Simulation summary

## BaY2Si2O7F2 (space group P-1)
r²SCAN+SOC results
r2SCAN band gap with spin-orbit coupling: 5.86 eV